Calculated properties

With GGA-PBEsol, we obtain for a neutral silver vacancy defect in Ag2CrGaO4 (C2/m, #12) (supercell of 32 atoms) (remark: doubtful) a net spin magnetic moment per cell of 0.137 μB and a max. atomic spin moment ms of 2.336 μB.

Calculations on a neutral indium vacancy defect (next to 2 Cl and 4 I) in In4ClI3 (Cmmm, #65) (pure-element reservoirs, 32-atom supercell) with r²SCAN (remark: doubtful: the cell's symmetry or starting geometry may have kept it from a lower structure) yield a formation energy of 0.6 eV.

Calculations on V6GeAs (Pm-3, #200) with HSE yield an electronic density of states near the Fermi level (within about 0.4 eV) of 0.631 states/eV per atom.

Calculations on Cs2IrClBr5(100) surface (I4mm, #107) (7.4 Å thick layer) with r²SCAN yield an ionization potential (IP) of 6.1 eV.